In3P2As(100) (C2), 6.3-Å-thick slab
functional: DFT (PBEsol)
surface energy σ: 0.7 J m-2